First-principles data

Crystal & Case & Functional & Remark & Result \\
\hline
Cl-terminated α-cristobalite SiO2(101) (4.9 Cl nm⁻²) & etch step (*O)3SiCl + HF(g) + HF(g) → (*O)2SiClF + *OH + HF(g) (HF breaking the Si-O back bond, with a second HF as the proton's relay), 1.63 nm² surface cell & RPBE//r2SCAN+rVV10 & r2SCAN+rVV10 missed its lab check on barriers & reaction barrier measured from the adsorbed initial state 1.25 eV; TS energy relative to isolated reactants 1.25 eV; ΔE‡_rev (from an intermediate) 0.10 eV \\
clean (0001) face of beta-Si3N4 & etch step CHF3(g) → CHF (on 1 N) + 2 F (each on 1 Si), with the surface's Si-N parted, and Si-N and Si-N formed (CHF3 breaking its C-F bond), 1.50 nm² surface cell & HSE06-D3(BJ)//r2SCAN+rVV10 & not checked against measurements; the surface is metastable, as it has a lower form & forward barrier from the starting geometry of the path 0.25 eV; TS energy relative to isolated reactants -0.52 eV; energy barrier for the reverse reaction 4.90 eV \\
Si(100)(2×1) with two Cl atoms per dimer (one on each Si) & etch step Cl2(g) → Cl (held as an anion, near the surface but with no covalent bond to it) + Cl (on the site's own Si and its neighbour Si), with the surface's Si-Si (the named bond) parted (the first reaction of Cl2 near the Si-Si dimer bond of (*Si)2(*SiCl)SiCl; biaxially strained by -2%), 1.14 nm² surface cell & RPBE//r2SCAN+rVV10 & r2SCAN+rVV10 missed its lab check on barriers; another bond may react more easily & reaction barrier measured from the adsorbed initial state 1.29 eV; TS energy relative to isolated reactants 1.41 eV; energy barrier for the reverse reaction 0.38 eV; overall barrier height (largest energy of any state relative to any preceding state) 1.41 eV \\
hydroxylated (111) surface of bixbyite-type In2O3, bearing 3.4 bridging OH groups per square nanometre & reaction O-GaCl2* + H2O → O-GaCl(OH)* + HCl (co-reactant's ligand exchange; following O-H* + GaCl3 → O-GaCl2* + HCl; the grafted Ga is bonded to one O and one OH of the surface), 1.78 nm² surface cell & HSE06-D3(BJ)//r2SCAN+rVV10 & r2SCAN+rVV10 missed its lab check on barriers; a lower path may exist; the barrier may be largely the molecule's release from another site & activation energy with respect to the adsorbed reactant 1.41 eV; E_TS relative to separated reactants 0.38 eV; backward barrier from an intermediate 0.18 eV; max(E_j − E_i) over all states i and later states j of the reaction path, including the desorbed state 1.75 eV \\
clean buckled-dimer Ge(100)-p(2×2) & reaction GaMe3 → GaMe2* + Me* (dissociative adsorption), 1.28 nm² surface cell & r2SCAN+rVV10 & this method missed its lab check on barriers; no saddle was found; the barrier from the intact adsorbed state is unknown & forward barrier from the beginning of the reaction path 0.00 eV \\
pristine α-Al2O3(1-102) & etch step CH2F2(g) → CH2F (on 1 Al and 1 O) + F (on 1 Al) (CH2F2 breaking its C-F bond), 1.22 nm² surface cell & HSE06-D3(BJ)//r2SCAN+rVV10 & not checked against measurements & reaction barrier measured from the adsorbed initial state 1.61 eV; TS energy relative to isolated reactants 0.82 eV; energy barrier for the reverse reaction 2.68 eV \\